Computed values

GGA-PBEsol gives neutral tantalum on the nickel site in cubic Ni3Ta [Pm-3n] (32-atom cell, Ni-rich) a ΔEf of 2.50 eV.
r²SCAN+SOC gives a neutral Sn vacancy in V3Sn [P4/mmm] (32-atom cell, V-rich) (remark: doubtful: it includes the strain energy of another functional's geometry) a ΔEf of 3.10 eV.
r²SCAN+SOC predicts that a neutral antimony-site vacancy (5-fold site) in orthorhombic Pd4Sr3Sb4 [Immm] (33-atom cell, from the pure elements) (remark: doubtful: it includes the strain energy of another functional's geometry) has a ΔEf of 2.87 eV.
MACE-MPA-0 (machine-learned potential) predicts that a neutral La-on-Ba antisite in Ba2LaZrO6 [C2/m] (30-atom cell, from the pure elements) has a ΔEf of -4.32 eV.
r²SCAN gives neutral nickel on the copper site in tetragonal CuNi2Ti [P4/mmm] (32-atom cell, from the pure elements) a ΔEf of -0.03 eV.
HSE predicts that a neutral platinum-site vacancy (site 5 of 7) in monoclinic Al5Pt11 [P2/m] (32-atom cell, Pt-rich) (remark: doubtful: it includes the strain energy of another functional's geometry) has a ΔEf of 2.14 eV.
GGA-PBEsol gives the neutral selenium self-interstitial in monoclinic Zn6S4SeTe [Cm] (36-atom cell, from the pure elements) a ΔEf of 2.18 eV.
r²SCAN gives neutral gallium on the aluminum site (site 2 of 3) in triclinic Al3Ga2N2P3 [P1] (30-atom cell, from the pure elements) a ΔEf of 0.80 eV.
vdW-DF3-opt2 gives a neutral cesium-site vacancy in tetragonal Mg2RbCsSb2 [P4mm] (24-atom cell, from the pure elements) a ΔEf of 1.94 eV.
SCAN+rVV10 predicts that the neutral cesium self-interstitial in monoclinic Pb2SrCs2Se4 [C2/m] (27-atom cell, from the pure elements) (remark: doubtful: it includes the strain energy of another functional's geometry) has a ΔEf of 0.24 eV.
r²SCAN predicts that a neutral oxygen interstitial in trigonal MgBa2F6 [P-3m1] (27-atom cell, from the pure elements) has a ΔEf of 3.44 eV.
DFT-LDA predicts that a neutral gallium-site vacancy (next to 2 Ga, 5 Hf and 2 Zr) in monoclinic Ga2ZrHf [C2] (32-atom cell, from the pure elements) (remark: doubtful: it includes the strain energy of another functional's geometry) has a ΔEf of 3.50 eV.
r²SCAN gives a neutral iron-site vacancy (site 2 of 2) in orthorhombic Ga6Fe6Mn [Immm] (26-atom cell, from the pure elements) a ΔEf of 1.76 eV.
r²SCAN+SOC gives a neutral Au-on-Pt antisite (next to 2 Au and 10 Pt) in Pt8Au [I4/mmm] (27-atom cell, Pt-rich) (remark: doubtful: it includes the strain energy of another functional's geometry) a ΔEf of -0.16 eV.
HSE predicts that a neutral iridium-site vacancy in orthorhombic CuIr2Sc3 [Cmmm] (24-atom cell, from the pure elements) (remark: doubtful: it includes the strain energy of another functional's geometry) has a ΔEf of 2.54 eV.
r²SCAN-L gives a neutral Cd-on-Te antisite (next to 1 Cd and 3 Zn) in Cd2Zn2Se3Te [Pm] (32-atom cell, from the pure elements) (remark: doubtful: it includes the strain energy of another functional's geometry) a ΔEf of 3.02 eV.